Simulation summary

[vdW-DF] Y₄O (Pm-3m), N replacing O, 1 in 8: density of states within about 0.4 eV of the Fermi level = 1.194 states/eV per atom
[DFT (r2SCAN)] Zr₄AlC₂Sb (P-6m2), neutral Zr vacancy (site 2 of 2), 32-atom cell: density of states within about 0.4 eV of the Fermi level = 0.474 states/eV per atom
[AM05] MgTiCu₄ (P4/mmm), neutral Cu vacancy (14-fold site), 24-atom cell (remark: doubtful): net spin moment of the cell = 1.132 μB
[MACE-MPA-0 (machine-learned potential)] (0 0 1) HfZrCuSi₄ surface (Cmcm), 7.3 Å film: surface energy = 1.83 J/m2
[rVV10] ZnPS₃ (P-1), ultrathin sheet, 2 layers: cleavage energy = 0.33 J/m2
[MS1] BaAu₄Bi (F-43m), Sr replacing Ba, 12.5% Sr: density of states within about 0.4 eV of the Fermi level = 0.320 states/eV per atom
[hybrid DFT (HSE06)] Sc2Pt4AlSi3 (P-4m2): density of states within about 0.4 eV of the Fermi level = 0.387 states/eV per atom
[hybrid DFT (HSE06)] TiIrCoAl (P4mm), neutral Co vacancy, 32-atom cell, from the pure elements (remark: doubtful: it includes the strain energy of another functional's geometry): formation energy = -3.87 eV
[r2SCAN+rVV10] Be₂Zn₅S₄Se₃ (R3m), Bi replacing Se (site 1 of 3), 1 in 9 (remark: doubtful: it includes the strain energy of another functional's geometry): substitution energy = 3.71 eV
[BEEF-vdW] (1 0 1) Sr₂YCu₃O₆ surface (P4/mmm), 10.7 Å film (remark: doubtful: it includes the strain energy of another functional's geometry): surface energy = 0.80 J/m2
[DFT (r2SCAN)] Cu2NiO3 (Pmmn), (010) surface, 14.0 Å film (remark: not the ground state): density of states within about 0.2 eV of the Fermi level = 0.382 states/eV per atom, spin polarisation near the Fermi level = 5.02 %, largest spin moment on one atom = 1.644 μB
[DFT (PBEsol)] ordered AuBr₀.₅I₀.₅, ultrathin sheet (remark: doubtful): ionization potential = 4.71 eV
[hybrid DFT (HSE06)] (1 0 0) Ag₃Sn surface (I4/mmm), 8.4 Å film: work function = 4.27 eV
[DFT (r2SCAN)] Hf2WTiO8 (Pm), N substituting for O (site 6 of 8), 1 in 16: lattice constant a = 4.750 Å, lattice constant b = 3.142 Å, lattice constant c = 9.489 Å, mean distance from the doped site to its 3 nearest neighbours = 1.995 Å, change in volume per atom = -0.003 %
[DFT (r2SCAN)] Nb₈Ni₃Pt (C2/m): calculated band gap = 0.00 eV
[BEEF-vdW] In4GaP4Sb (Imm2), (100) surface, 8.4 Å film (remark: doubtful: it includes the strain energy of another functional's geometry): surface energy = 0.54 J/m2